{"compound": "tetragonal GeO2", "system": "nearest-neighbor Al_Ge–Si_Ge pair, in its lowest form at each charge", "method": "HSEsol", "remark": "not checked against measurements", "relaxation volume in charge state -1 with the Fermi level at the valence band maximum [Å3]": -4.5, "relaxation volume in charge state -1 with the Fermi level at the conduction band minimum [Å3]": -12.8, "gradient of formation energy against tensile biaxial strain, (001) plane, charge -1, p-type limit (EF at VBM) [meV/%]": 67, "dE^f/dε under [100] uniaxial tension, charge state -1, EF = EV [meV/%]": 17}
{"compound": "bcc Nb", "system": "nearest-neighbor Au_Nb–V_Nb pair, in the lowest form on its migration path", "method": "DFT-r2SCAN", "remark": "the same calculation in PBEsol missed its lab check", "trace of the relaxation volume tensor [Å3]": -9.2}
{"compound": "zircon-type HfSiO4", "system": "nearest-neighbor N_O–Ti_Hf pair, in its lowest form at each charge", "method": "DD-r2SCAN", "remark": "not checked against measurements", "relaxation volume in charge state +1 with the Fermi level at the valence band maximum [Å3]": -3.6, "relaxation volume in charge state +1 with the Fermi level at the conduction band minimum [Å3]": 0.3, "gradient of formation energy against tensile biaxial strain, (001) plane, charge +1, p-type limit (EF at VBM) [meV/%]": 135, "minimum ∂E_form/∂ε over orientations, uniaxial tension along [100] with lateral relaxation, charge state +1, Fermi level at Ev [meV/%]": 43, "max ∂E_form/∂ε for [100] uniaxial stress, tension positive, maximum taken over orientations, charge state q = +1, εF = VBM [meV/%]": 85}
{"compound": "monoclinic ZrO2", "system": "nearest-neighbor N_O–Ti_Zr pair, in its lowest form at each charge", "method": "DFT-HSE06", "remark": "not checked against measurements", "relaxation volume in charge state +3 with the Fermi level at the valence band maximum [Å3]": 0.3, "relaxation volume in charge state +3 with the Fermi level at the conduction band minimum [Å3]": -1.4, "gradient of formation energy against tensile biaxial strain, (001) plane, charge +3, p-type limit (EF at VBM) [meV/%]": 89, "dE^f/dε under [100] uniaxial tension, charge state +3, EF = EV [meV/%]": 46}
{"compound": "C-type Y2O3", "system": "point defect Ti_i, in the lowest form on its migration path", "method": "DFT-r2SCAN", "remark": "depends on the cell's size; not checked against measurements", "relaxation volume in charge state +4 with the Fermi level at the valence band maximum [Å3]": 21.7, "relaxation volume in charge state +4 with the Fermi level at the conduction band minimum [Å3]": 39.1}
{"compound": "Nb2N", "space_group": "P-31m", "system": "interstitial Cl, another low site, Cl takes a site of N and pushes that atom out, Cl next to 6 Nb, host N displaced off the lattice sites, 0.04 Å from the nearest ideal N site", "method": "DFT-r2SCAN", "remark": "rough, from a coarse k-mesh", "trace of the relaxation volume tensor [Å3]": 15.3}
{"compound": "Nb4N3", "space_group": "I4/mmm", "system": "interstitial B, most stable site, B next to 6 Nb", "method": "DFT-r2SCAN", "remark": "rough, from a coarse k-mesh", "trace of the relaxation volume tensor [Å3]": 5.4}
{"compound": "monoclinic HfO2", "space_group": "P21/c, #14", "system": "nearest-neighbor La_Hf–Sn_Hf pair, in its lowest form at each charge", "method": "DD-r2SCAN", "remark": "not checked against measurements", "relaxation volume in charge state 0 [Å3]": 15.1}
{"compound": "cubic diamond (C)", "system": "nearest-neighbor As_C–C_i pair, in its lowest form at each charge", "method": "DD-r2SCAN", "relaxation volume in charge state 0 [Å3]": 20.8, "(dE_f/dε_∥)_min over orientations, (001) biaxial strain, tension positive, q = 0 [meV/%]": -1303, "(dE_f/dε_∥)_max over orientations, (001) biaxial strain, tension positive, q = 0 [meV/%]": -654, "rate of change of the formation energy with uniaxial-stress tensile strain along [110], q = 0, lowest value over orientations [meV/%]": -711, "dE_f/dε for uniaxial stress ∥ [110] (ε > 0 in tension, q = 0, max. over orientations) [meV/%]": -267}
{"compound": "diamond cubic Si", "system": "nearest-neighbor Te_Si–V_Si pair, in its lowest form at each charge", "method": "DFT-r2SCAN", "relaxation volume in charge state +1 with the Fermi level at the valence band maximum [Å3]": -2.9, "relaxation volume in charge state +1 with the Fermi level at the conduction band minimum [Å3]": -5.7, "min. slope of formation energy vs. (001) biaxial tensile strain across orientational variants of the defect, q = +1, EF = VBM [meV/%]": -29, "biaxial strain coefficient of the defect formation energy ((001) plane, tensile positive), highest value over all orientations, charge state +1, Fermi energy at the valence-band edge [meV/%]": 123, "minimum ∂E_form/∂ε over orientations, uniaxial tension along [110] with lateral relaxation, charge state +1, Fermi level at Ev [meV/%]": -28, "max ∂E_form/∂ε for [110] uniaxial stress, tension positive, maximum taken over orientations, charge state q = +1, εF = VBM [meV/%]": 143}
{"compound": "wurtzite AlN", "space_group": "P63mc, #186", "system": "nearest-neighbor Be_Al–Li_Al pair, in its lowest form at each charge", "method": "DD-r2SCAN", "remark": "the pair may not be bound; not checked against measurements", "relaxation volume in charge state -2 with the Fermi level at the valence band maximum [Å3]": 0.4, "relaxation volume in charge state -2 with the Fermi level at the conduction band minimum [Å3]": -13.6, "gradient of formation energy against tensile biaxial strain, (001) plane, charge -2, p-type limit (EF at VBM) [meV/%]": -232, "minimum ∂E_form/∂ε over orientations, uniaxial tension along [100] with lateral relaxation, charge state -2, Fermi level at Ev [meV/%]": -89, "max ∂E_form/∂ε for [100] uniaxial stress, tension positive, maximum taken over orientations, charge state q = -2, εF = VBM [meV/%]": -75}
{"compound": "α-Al2O3", "space_group": "R-3c, #167", "system": "nearest-neighbor Ga_Al–N_O pair, in its lowest form at each charge", "method": "DFT-r2SCAN", "remark": "not checked against measurements", "relaxation volume in charge state 0 [Å3]": 5.1}
{"compound": "RhSi", "space_group": "Pnma", "system": "S trapped at a vacancy of Si, S next to 6 Rh and 2 Si", "method": "DFT-r2SCAN", "remark": "rough, from a coarse k-mesh", "trace of the relaxation volume tensor [Å3]": 1.6}
{"compound": "tetragonal ZrSiO4", "space_group": "I41/amd, #141", "system": "nearest-neighbor P_Si–Y_Zr pair, in its lowest form at each charge", "method": "HSEsol", "remark": "not checked against measurements", "relaxation volume in charge state 0 [Å3]": 5.9, "slope of the defect formation energy versus biaxial strain in the (001) plane (tensile positive) for charge state 0 [meV/%]": -165, "formation energy change per unit tensile strain under [100] uniaxial stress, defect charge 0 [meV/%]": -78}
{"compound": "wurtzite ZnO", "system": "nearest-neighbor Ag_Zn–Si_Zn pair, in its lowest form at each charge", "method": "DD-r2SCAN", "remark": "not checked against measurements", "relaxation volume in charge state +1 with the Fermi level at the valence band maximum [Å3]": 5.5, "relaxation volume in charge state +1 with the Fermi level at the conduction band minimum [Å3]": 8.0, "gradient of formation energy against tensile biaxial strain, (001) plane, charge +1, p-type limit (EF at VBM) [meV/%]": -79, "minimum ∂E_form/∂ε over orientations, uniaxial tension along [100] with lateral relaxation, charge state +1, Fermi level at Ev [meV/%]": -41, "max ∂E_form/∂ε for [100] uniaxial stress, tension positive, maximum taken over orientations, charge state q = +1, εF = VBM [meV/%]": -11}
{"compound": "rock salt TaC", "system": "nearest-neighbor Cu_Ta–V_Ta pair, in the lowest form on its migration path", "method": "DFT-r2SCAN", "remark": "a rival form or path lies close; not checked against measurements", "trace of the relaxation volume tensor [Å3]": -2.7}